Calculated properties

## amorphous InGaZnO4 (cooled at 3 K/ps), O atom (neighbours Ga at 1.83 Å (which has 4 O), Ga at 1.87 Å (5 O), In at 2.22 Å (5 O); 3.32 Å from the defect) at an O vacancy (charge 0; the missing O was bonded to 2 In and 1 Zn; nearest metals In at 1.8 Å, In at 1.9 Å, Zn at 2.0 Å, Ga at 3.0 Å and Zn at 3.4 Å)
LAK ΔSCF on r2SCAN geometries results
remark: not checked against measurements; a learned potential made the glass
O 1s chemical shift in binding energy, referenced to the average of all O sites in the defect-free film: -0.60 eV

## tetragonal SrTiO3 (space group I4/mcm), vacancy of O next to a vacancy of Ti, charge -2, on the O site with 2 Ti at 1.96 Å and 4 Sr at 2.67 to 2.85 Å, atom: O with 1 Ti at 1.78 Å and 4 Sr at 2.57 to 2.74 Å, 2.1 Å from the defect
HSE06 ΔSCF on r2SCAN geometries results
remark: such values missed their lab check
oxygen 1s core-electron binding energy minus its value at the same site in the defect-free lattice: -0.53 eV
O 1s BE shift referenced to the mean over O sites in the pristine host: -0.52 eV

## amorphous Ga-Zn oxide (Ga:Zn = 1:2), O atom (neighbours Ga at 1.81 Å (which has 4 O), Zn at 1.91 Å (4 O), Zn at 1.93 Å (4 O); 2.6 Å from the defect) at interstitial H (charge -1; as H on metal; nearest metals Zn at 1.6 Å, Zn at 1.8 Å, Zn at 2.8 Å, Zn at 3.2 Å and Ga at 3.3 Å)
LAK ΔSCF on r2SCAN geometries results
remark: not checked against measurements; a learned potential made the glass; usually not the lowest form at this charge; includes a lasting rearrangement of the glass; without the cell's charged background, about 0.2 eV higher per unit of positive charge
O 1s chemical shift in binding energy, referenced to the average of all O sites in the defect-free film: 0.13 eV

## α-quartz O2Si, S-Ge pair (S_O–Ge_Si), charge 0, atom: O with 1 Si at 1.62 Å and 1 Ge at 1.74 Å, 1.7 Å from the defect
r2SCAN ΔSCF results
remark: such values missed their lab check
O 1s core-level shift (CLS) referenced to the ideal bulk crystal: -0.29 eV
O 1s BE shift due to initial-state effects, relative to the perfect lattice: 0.23 eV
screening contribution to the O 1s binding-energy shift with respect to the pristine crystal: -0.52 eV

## m-HfO2, O-site S (S_O), charge 0, on the O site with 3 Hf at 2.04 to 2.14 Å, atom: O with 3 Hf at 2.03 to 2.25 Å, 2.8 Å from the defect
PBEsol ΔSCF on r2SCAN geometries results
remark: such values missed their lab check
oxygen 1s core-electron binding energy minus its value at the same site in the defect-free lattice: -0.27 eV
O 1s BE shift referenced to the mean over O sites in the pristine host: -0.51 eV

## monoclinic Ga2O3, oxygen–gallium divacancy (V_O–V_Ga), charge -1, on the Ga site with 4 O at 1.84 to 1.87 Å, the Ga site with 4 O at 1.84 to 1.87 Å, the O site with 3 Ga at 1.84 to 1.94 Å and the Ga site with 4 O at 1.84 to 1.87 Å, atom: O with 3 Ga at 1.89 to 1.94 Å, 2.0 Å from the defect
HSE06 ΔSCF on r2SCAN geometries results
remark: such values missed their lab check
oxygen 1s core-electron binding energy minus its value at the same site in the defect-free lattice: -1.67 eV
O 1s BE shift referenced to the mean over O sites in the pristine host: -1.57 eV

## wurtzite OZn (space group P63mc), Sn-Ga pair (Sn_Zn–Ga_Zn), charge +1, atom: O with 1 Ga at 1.84 Å and 2 Zn at 2.00 Å, 1.8 Å from the defect
r2SCAN ΔSCF results
remark: such values missed their lab check
O 1s core-level shift (CLS) referenced to the ideal bulk crystal: 0.17 eV
O 1s BE shift due to initial-state effects, relative to the perfect lattice: 0.48 eV
screening contribution to the O 1s binding-energy shift with respect to the pristine crystal: -0.31 eV

## amorphous SiO2 on an amorphous InGaZnO4 substrate, O atom (bonded to 1 Si at 1.60 Å and 1 In at 2.01 Å with an angle of 136°; 1.5 Å from the defect's centre; 1.1 Å into the amorphous SiO2 from the interface) at interstitial H (charge +1; at the interface) in a stack
HSE06 ΔSCF results
remark: atoms' shifts narrowly missed their lab check; one small model of the interface; includes a wider rearrangement of the stack
XPS binding-energy shift of O 1s from the same atom's defect-free value: 1.31 eV

## o-Hf0.5Zr0.5O2(100)/a-Al2O3 heterostructure, O atom (bonded to 2 Hf at 2.10 to 2.27 Å and 2 Zr at 2.13 to 2.26 Å; 5.4 Å into the orthorhombic Hf0.5Zr0.5O2 from the interface) in a stack
PBEsol ΔSCF on HSE06 geometries results
remark: atoms' shifts narrowly missed their lab check; one small model of the interface; the alloy is an ordered stand-in
ΔBE(O 1s) vs. the o-Hf0.5Zr0.5O2 interior mean: 0.22 eV
initial-state part of the O 1s shift (relative to the mean line inside the orthorhombic Hf0.5Zr0.5O2): 0.19 eV
final-state (screening) part of the O 1s shift (relative to the mean line inside the orthorhombic Hf0.5Zr0.5O2): 0.03 eV

## amorphous Al2O3 with 7.2 OH per nm², O atom (bonded to Mo) of intact adsorbed MoOCl4, coverage 0.90 per nm²
PBEsol ΔSCF on r2SCAN+rVV10 geometries results
remark: not checked against measurements; one small patch, and a learned potential made the glass; the surface is metastable, as it has a lower form; less sure, as electrons probably drifted into a level that the hole pulls down
O 1s binding energy shift relative to O bonded to Mo in gas-phase MoOCl4: -2.20 eV

## amorphous In-Zn-O with In:Zn = 1:1, O atom (neighbours Zn at 1.89 Å (which has 4 O), Zn at 1.98 Å (4 O), In at 2.04 Å (6 O), In at 2.15 Å (6 O)), pristine structure from quench run 4
HSE06 ΔSCF on r2SCAN geometries results
remark: not checked against measurements; a learned potential made the glass
O 1s chemical shift in binding energy, referenced to the average of all O sites in the defect-free film: 0.46 eV

## HfO2/SiO2 on Si(001) (model 2), O atom (bonded to 1 Si at 1.60 Å and 1 Hf at 1.96 Å with an angle of 146°; 0.7 Å into the amorphous HfO2 from the SiO2/HfO2 interface nearest the channel's lower face) in a stack
r2SCAN ΔSCF on HSE06 geometries results
remark: atoms' shifts narrowly missed their lab check; one small model of the interface; includes this model's interface dipole
O 1s CLS (ref. mean BE inside a-SiO2 on the upper channel surface): -1.90 eV

## pristine RuAl (110) facet, O atom (bonded to C and Si) of intact adsorbed Si(OEt)4, adsorption density 1.00 nm⁻²
PBEsol ΔSCF on r2SCAN+rVV10 geometries results
remark: not checked against measurements; at best metastable, as a reacted form is lower
core-level O 1s binding-energy shift (relative to O bonded to C and Si in gaseous Si(OEt)4, after adding the adsorbate-free surface's work function): -1.03 eV

## amorphous oxide with a metal composition of In:Ga:Zn = 2:1:1, O atom (neighbours Ga at 2.00 Å (which has 5 O), In at 2.06 Å (4 O), In at 2.27 Å (5 O), In at 2.31 Å (3 O); 2.82 Å from the defect) at an O vacancy holding one H (charge -1; as H on metal; the missing O was bonded to 4 In; nearest metals In at 1.9 Å, In at 2.4 Å, In at 2.7 Å, In at 2.9 Å and In at 3.5 Å)
r2SCAN ΔSCF results
remark: not checked against measurements; a learned potential made the glass; it may ionize in a larger cell; metals trap two of the electrons, and in HSE06 such forms are almost never as stable as charge +1; without the cell's charged background, about 0.2 eV higher per unit of positive charge
O 1s chemical shift in binding energy, referenced to the average of all O sites in the defect-free film: 0.33 eV

## Si(001) with an overlayer of SiO2 (model 3), O atom (bonded to 1 H at 0.96 Å and 1 Si at 1.61 Å with an angle of 121°; 5.3 Å into the amorphous SiO2 from the interface) in a stack
HSE06 ΔSCF results
remark: atoms' shifts narrowly missed their lab check; one small model of the interface
O 1s binding energy shift relative to the average inside the amorphous SiO2: -0.19 eV

## amorphous In-Ga-Zn oxide (In:Ga:Zn = 1:3:6), O atom (of a hydroxyl; neighbours Ga at 1.86 Å (which has 4 O), Zn at 1.91 Å (4 O); H at 1.005 Å; 1.0 Å from the defect) at interstitial H (charge +1; as a hydroxyl; nearest metals Zn at 2.4 Å, Ga at 2.5 Å, Zn at 2.6 Å, Zn at 2.8 Å and Zn at 2.9 Å)
LAK ΔSCF on r2SCAN geometries results
remark: a learned potential made the glass; without the cell's charged background, about 0.2 eV higher per unit of positive charge
O 1s chemical shift in binding energy, referenced to the average of all O sites in the defect-free film: 1.54 eV

## amorphous In-Ga-Zn oxide (In:Ga:Zn = 5:1:3), O atom (of a hydroxyl; neighbours Zn at 2.01 Å (which has 4 O), In at 2.17 Å (5 O), In at 2.30 Å (6 O); H at 1.002 Å; 1.0 Å from the defect) at interstitial H (charge +1; as a hydroxyl; nearest metals Zn at 2.2 Å, Ga at 2.5 Å, In at 2.7 Å, In at 2.7 Å and In at 2.7 Å)
r2SCAN ΔSCF results
remark: a learned potential made the glass; the structure isn't a minimum in HSE06; without the cell's charged background, about 0.2 eV higher per unit of positive charge
O 1s chemical shift in binding energy, referenced to the average of all O sites in the defect-free film: 1.45 eV

## TiN(001)/m-HfO2(010)/TiN(001) stack, O atom (bonded to 3 Hf at 2.10 to 2.21 Å and 1 Ti at 2.23 Å; 2.1 Å into the monoclinic HfO2(010) from the electrode's outer plane) in a stack
r2SCAN ΔSCF results
remark: atoms' shifts narrowly missed their lab check; one small model of the interface; the stack has a lower, rebuilt form; the shift's zero is unsure by a few tenths of an eV
O 1s XPS chemical shift referenced to the average binding energy of sites 3 to 5.5 Å from the metal in monoclinic HfO2(010): 0.22 eV

## amorphous ZrO2 on an amorphous Al2O3 substrate, O atom (bonded to 3 Al at 1.81 to 1.83 Å; 2.4 Å from the defect's centre; 3.9 Å into the amorphous Al2O3 from the interface) at an O vacancy (charge 0; 5.2 Å into the amorphous Al2O3 from the interface) in a stack
PBEsol ΔSCF on HSE06 geometries results
remark: atoms' shifts narrowly missed their lab check; one small model of the interface
XPS binding-energy shift of O 1s from the same atom's defect-free value: 0.20 eV
initial-state component of the O 1s CLS vs. the same atom in the defect-free cell: 0.41 eV
core-hole screening contribution to the O 1s shift with respect to the same atom in the absence of the defect: -0.21 eV

## amorphous HfO2 on an amorphous InGaZnO4 substrate, O atom (bonded to 1 Zn at 2.01 Å, 1 In at 2.06 Å and 2 Hf at 2.23 to 2.58 Å; 0.5 Å into the amorphous InGaZnO4 from the interface) in a stack
r2SCAN ΔSCF on HSE06 geometries results
remark: atoms' shifts narrowly missed their lab check; one small model of the interface
O 1s binding energy shift relative to the average inside the amorphous InGaZnO4: -0.68 eV

## amorphous Al2O3 on an amorphous In3GaZn2O8 substrate, O atom (bonded to 1 H at 1.01 Å, 1 Zn at 2.02 Å and 2 In at 2.12 to 2.41 Å; bonded to the added H; 6.6 Å into the amorphous In3GaZn2O8 from the interface) at Sn on In's site with added H (charge +2; 7.1 Å into the amorphous In3GaZn2O8 from the interface) in a stack
HSE06 ΔSCF results
remark: atoms' shifts narrowly missed their lab check; one small model of the interface
ΔE_B(O 1s) referenced to the average line position inside the a-In3GaZn2O8 layer without the defect: 1.99 eV

## amorphous oxide with a metal composition of In:Ga:Zn = 1:1:2, O atom (neighbours Zn at 1.92 Å (which has 4 O), Zn at 1.96 Å (3 O), In at 2.17 Å (5 O), In at 2.29 Å (6 O); 3.41 Å from the defect) at an O vacancy holding one H (charge -1; as H on metal; the missing O was bonded to 1 In, 1 Ga and 2 Zn; nearest metals Zn at 1.9 Å, Zn at 1.9 Å, In at 2.5 Å, Ga at 2.9 Å and In at 3.4 Å)
HSE06 ΔSCF on r2SCAN geometries results
remark: not checked against measurements; a learned potential made the glass; it may ionize in a larger cell; metals trap two of the electrons, and in HSE06 such forms are almost never as stable as charge +1; includes a lasting rearrangement of the glass; without the cell's charged background, about 0.2 eV higher per unit of positive charge
O 1s chemical shift in binding energy, referenced to the average of all O sites in the defect-free film: -0.42 eV

## ordered Hf0.5Zr0.5O2 (space group Pc), Hf-site Au (Au_Hf), polar orthorhombic phase, Hf and Zr in alternate (001) planes, charge -3, atom: O with 1 Au at 2.02 Å, 2 Zr at 2.05 to 2.50 Å, 1 Hf at 2.19 Å and 2 O at 2.44 to 2.48 Å, 2.0 Å from the defect
PBEsol ΔSCF on r2SCAN geometries results
remark: such values missed their lab check
oxygen 1s core-electron binding energy minus its value at the same site in the defect-free lattice: -0.13 eV
O 1s BE shift referenced to the mean over O sites in the pristine host: -0.36 eV

## orthorhombic-phase Hf0.5Zr0.5O2 with TiN(111) top and bottom electrodes and 5.6 O atoms added per nm², O atom (bonded to 2 Hf at 2.10 to 2.20 Å and 2 Ti at 2.23 to 2.41 Å; 2.3 Å from the defect's centre; 1.5 Å into the orthorhombic Hf0.5Zr0.5O2 from the electrode's outer plane that the polarization points towards) at a Ti vacancy (in the electrode's outer plane that the polarization points towards) in a stack
LAK ΔSCF on r2SCAN geometries results
remark: atoms' shifts narrowly missed their lab check; one small model of the interface; the oxide has a head-to-head domain wall
XPS binding-energy shift of O 1s from the same atom's defect-free value: -0.47 eV

## amorphous In-Ga-Zn oxide (In:Ga:Zn = 3:1:1), O atom (of a hydroxyl; neighbours In at 2.14 Å (which has 6 O), In at 2.34 Å (6 O), In at 2.43 Å (5 O); H at 0.969 Å; 0.97 Å from the defect) at interstitial H (charge +1; as a hydroxyl; nearest metals In at 2.5 Å, In at 2.8 Å, In at 2.9 Å, In at 3.1 Å and In at 3.1 Å)
HSE06 ΔSCF on r2SCAN geometries results
remark: a learned potential made the glass; without the cell's charged background, about 0.2 eV higher per unit of positive charge
O 1s chemical shift in binding energy, referenced to the average of all O sites in the defect-free film: 1.97 eV

## amorphous In-Ga-Zn oxide (In:Ga:Zn = 4:1:1), O atom (of a hydroxyl; neighbours Ga at 1.96 Å (which has 4 O), In at 2.28 Å (5 O), In at 2.35 Å (5 O); H at 0.972 Å; 0.97 Å from the defect) at interstitial H (charge +1; as a hydroxyl; nearest metals Ga at 2.4 Å, In at 2.7 Å, In at 2.7 Å, Ga at 2.9 Å and Ga at 3.1 Å)
HSE06 ΔSCF on r2SCAN geometries results
remark: a learned potential made the glass; without the cell's charged background, about 0.2 eV higher per unit of positive charge
O 1s chemical shift in binding energy, referenced to the average of all O sites in the defect-free film: 2.39 eV

## amorphous oxide with a metal composition of In:Ga:Zn = 4:2:3, O atom (neighbours Zn at 1.94 Å (which has 4 O), In at 2.05 Å (5 O), In at 2.16 Å (5 O)), pristine structure from quench run 1
r2SCAN ΔSCF results
remark: not checked against measurements; a learned potential made the glass
O 1s chemical shift in binding energy, referenced to the average of all O sites in the defect-free film: -0.02 eV

## clean Rh(111) surface, O atom (bonded to C, and to Rh of the surface) of intact adsorbed CF3COOH, adsorption density 1.01 nm⁻²
PBEsol ΔSCF on r2SCAN+rVV10 geometries results
remark: not checked against measurements
O 1s core-electron binding energy shift (ΔCEBE) relative to O bound to C in an isolated CF3COOH molecule once the adsorbate-free substrate's work function is added: -3.78 eV

## clean Ir(111) surface, O atom (bonded to C, and to Ir of the surface) of intact adsorbed EtCOOH, adsorption density 0.98 nm⁻²
RPBE ΔSCF on r2SCAN+rVV10 geometries results
remark: not checked against measurements
core-level O 1s binding-energy shift (relative to O bonded to C in gaseous EtCOOH, after adding the adsorbate-free surface's work function): -0.55 eV

## amorphous oxide with a metal composition of In:Ga:Zn = 5:1:6, O atom (neighbours Ga at 1.92 Å (which has 5 O), In at 2.25 Å (5 O), In at 2.27 Å (5 O), In at 2.43 Å (6 O), In at 2.51 Å (6 O); 2.55 Å from the defect) at interstitial H (charge -1; as H on metal; nearest metals In at 2.1 Å, In at 2.2 Å, In at 2.2 Å, In at 2.9 Å and Zn at 2.9 Å)
HSE06 ΔSCF on r2SCAN geometries results
remark: not checked against measurements; a learned potential made the glass; usually not the lowest form at this charge; without the cell's charged background, about 0.2 eV higher per unit of positive charge
O 1s chemical shift in binding energy, referenced to the average of all O sites in the defect-free film: -0.24 eV

## amorphous In-Zn-O with In:Zn = 1:5, O atom (of a hydroxyl; neighbours Zn at 2.04 Å (which has 5 O), In at 2.14 Å (5 O), Zn at 2.14 Å (4 O); H at 1.017 Å; 1.02 Å from the defect) at interstitial H (charge -1; as a hydroxyl; nearest metals Zn at 2.3 Å, Zn at 2.3 Å, In at 2.5 Å, Zn at 2.6 Å and Zn at 2.6 Å)
LAK ΔSCF on r2SCAN geometries results
remark: a learned potential made the glass; it may ionize in a larger cell; metals trap two of the electrons, and in HSE06 such forms are almost never as stable as charge +1; includes a lasting rearrangement of the glass; without the cell's charged background, about 0.2 eV higher per unit of positive charge
O 1s chemical shift in binding energy, referenced to the average of all O sites in the defect-free film: 1.33 eV

## Cu2O (space group Pn-3m), vacancy of Cu next to interstitial H, charge 0, atom: O with 1 H at 1.04 Å and 3 Cu at 1.89 Å, 1.0 Å from the defect
HSE06 ΔSCF on r2SCAN geometries results
remark: such values missed their lab check
O 1s core-level shift (CLS) referenced to the ideal bulk crystal: 1.00 eV